First-principles data

| crystal | case | method | density of states within about 0.2 eV of the Fermi level [states/eV per atom] | spin polarisation near the Fermi level [%] | largest spin moment on one atom [μB] |
|---|---|---|---|---|---|
| CrTe2 | sheet | PBEsol | 0.658 | 70.98 | 2.610 |